Computed values

crystal	space group	system	method	remark	surface energy [J/m^2]	expt.
Ga₂AlNP₂(100) surface	Imm2	7.2 Å film	PET-OMat-S (machine-learned potential)	-	0.8	-
Si₂CGe(100) surface	Pmn2₁	10.0 Å film	optB88-vdW	doubtful: it includes the strain energy of another functional's geometry	0.6	-
Ti₂HfCN₂(010) surface	Imm2	8.7 Å film	GGA-PBEsol	-	1.6	-
Ca₃CdO₄(110) surface	P4/mmm	7.1 Å film	GGA-PBE	doubtful: it includes the strain energy of another functional's geometry	0.7	-
cubic Ag₂O(111) surface	Pn-3m	11.1 Å film	LDA	doubtful: it includes the strain energy of another functional's geometry	0.8	-
Hg2SSe	P3m1	(11-20) surface, 4.3 Å film	SevenNet-l3i5 (machine-learned potential)	-	0.1	-
SnGeN₂(010) surface	Ima2	11.5 Å film	MACE-MPA-0 (machine-learned potential)	-	0.7	-
Ga₃AlP₂As₂(11-20) surface	R3m	3.9 Å film	LDA	doubtful: it includes the strain energy of another functional's geometry	0.7	-
Ni₃In₂Bi₂(010) surface	C2/m	10.4 Å film	PET-OMat-S (machine-learned potential)	-	0.8	-
YCuAs2	P4/nmm	(100) surface, 7.7 Å film	SevenNet-0 (machine-learned potential)	-	0.7	-
SrCa5	C2/m	(100) surface, 13.0 Å film	r²SCAN	doubtful: it includes the strain energy of another functional's geometry	0.5	-
GeTiO4	Cmmm	(100) surface, 16.2 Å film	GGA-PBE	-	0.5	-
IrPtAu2	P-6m2	(11-20) surface, 6.9 Å film	SevenNet-0 (machine-learned potential)	-	1.6	-
Ti₂PBr(11-20) surface	P-6m2	6.7 Å film	SevenNet-l3i5 (machine-learned potential)	-	0.9	-
NaCl-type YBi(001) surface	-	19.0 Å film	LDA (VWN)	doubtful: it includes the strain energy of another functional's geometry	0.7	-
CaZnBiF(100) surface	P4/nmm	8.4 Å film	GGA-PBEsol	-	0.5	-
Sc₃Al₂N₅(100) surface	C2/m	13.2 Å film	PET-OMAD-S (machine-learned potential)	-	3.0	-
WMoGeSi₃(010) surface	Amm2	9.1 Å film	LDA	doubtful: it includes the strain energy of another functional's geometry	2.4	-
FeCoNi(110) surface	I4mm	6.9 Å film	GGA-PBEsol	-	2.7	-
B11 ZrAg	P4/nmm	(110) surface, 7.3 Å film	GGA-PBEsol	-	1.7	-
Al₂GaP₂As(11-20) surface	P3m1	7.9 Å film	PBE+D3(BJ)	doubtful: it includes the strain energy of another functional's geometry	1.0	-
HgSO₄(100) surface	Pmn2₁	6.6 Å film	GGA-PBE	doubtful: it includes the strain energy of another functional's geometry	0.2	-
thortveitite-type In2Ge2O7	C2/m	(110) surface, 5.3 Å film	PET-OMAD-S (machine-learned potential)	-	1.0	-
β′-AuZn(110) surface	-	11.2 Å film	GGA-PBE	-	0.7	-
α-quartz GeO₂(0001) surface	-	5.8 Å film	r2SCAN+rVV10	doubtful: it includes the strain energy of another functional's geometry	2.0	-
In3NPAs	Cm	(010) surface, 4.0 Å film	GGA-PBE	-	0.4	-
NiCuAl₂(110) surface	P4/mmm	8.3 Å film	LDA	-	1.8	-
InGaN₂(010) surface	Pmc2₁	17.7 Å film	MACE-MPA-0 (machine-learned potential)	-	1.3	-
zinc-blende AlP(110) surface	-	5.8 Å film	GGA-PBEsol	doubtful: it includes the strain energy of another functional's geometry	1.1	-
Fe₃Co(010) surface	Immm	5.9 Å film	PET-OMat-S (machine-learned potential)	-	2.4	-
HfNbO4	Pmmn	(100) surface, 5.4 Å film	r2SCAN+SOC	doubtful: it includes the strain energy of another functional's geometry	1.5	-
MgO(001) surface	-	10.5 Å film	SCAN	doubtful: it includes the strain energy of another functional's geometry	1.2	surface energy 1.15 J/m² ((001) face, extrapolated to 0 K)